Computed values

With r2SCAN, we obtain for Zr$_{3}$LuN$_{4}$ (Cmmm, #65) an E$_{form}$ of -1.99 eV atom⁻¹.